Mg₅VO₆ [C2/m, #12] was studied in r²SCAN, where its enthalpy of formation equals -2.83 eV atom⁻¹.

MgMn₂Au₂Sn [Imm2, #44] was studied in r²SCAN (remark: not the ground state), where its ρ_calc equals 9.396 g cm⁻³, its average nearest-neighbor distance equals 2.779 Å, its a-axis lattice constant equals 5.451 Å, its cell parameter along the b axis equals 5.686 Å, its c lattice constant equals 7.377 Å and its mean separation ⟨d⟩ between manganese and its 6 closest neighbors equals 2.746 Å.